First-principles data

| Crystal | Symmetry | Theory | Bulk modulus K [GPa] |
|---|---|---|---|
| cubic W₃Pb | Pm3̄n | PET-OMAD-S (machine-learned potential) | 240 |
| orthorhombic In₃GaAs₃Sb | Amm2 | SOGGA11 | 54 |